Simulation summary

Within rVV10, the (10-10) surface of Rb2CdSnCl6 (R-3) (4.4 Å film) is found to have an ionization potential of 6.53 eV.